| Compound | Space group | Case | Theory | Remark | E_form [eV/atom] |
|---|---|---|---|---|---|
| Zn2GeSe2S2 | Fmm2 | 1 + 1 superlattice | PET-MAD-S 1.6+D3(BJ) (machine-learned potential) | - | -0.71 |
| Fe2MnCoB4 | Pm | 1 + 1 superlattice | TPSS | doubtful: it includes the strain energy of another functional's geometry | -0.41 |
| Li2AgAuPd2O4 | Pmm2 | 1 + 1 superlattice | SevenNet-0 (machine-learned potential) | - | -0.67 |
| WTe2 | - | sheet | rev-vdW-DF2 | - | 0.03 |
| Ni2Cu2AlIn | P3m1 | 1 + 1 superlattice | PW91 | - | 0.11 |
| TiTa2VC2 | Pm | - | PET-MAD-S 1.6 (machine-learned potential) | - | -0.70 |
| NiCuIn | P3m1 | - | PW91 | - | 0.29 |
| YAl2Si2 | P-3m1 | - | PET-OMat-S (machine-learned potential) | - | -0.37 |
| HfTaCN | R3m | - | PET-OMat-S (machine-learned potential) | - | -1.17 |
| hP12-WB2 | - | - | PET-MAD-S 1.6 (machine-learned potential) | - | -0.36 |
| CrFeC2 | P-6m2 | - | BLYP | doubtful: it includes the strain energy of another functional's geometry | 0.14 |
| AlGaSb2 | P3m1 | - | PBEsol | - | -0.10 |
| SiGeS4 | Pccm | 1 + 1 superlattice | PBE+D3(BJ) | - | -0.56 |
| WMoSe2S2 | P-6m2 | 2 + 2 superlattice | PBE+D3(BJ) | - | -0.78 |
| Li2Mg2BiAs | Pmm2 | 3 + 3 superlattice | PBE | doubtful: it includes the strain energy of another functional's geometry | -0.51 |
| Sn2Ge2TeSSe2 | Pm | 1 + 1 superlattice | rev-vdW-DF2 | - | -0.34 |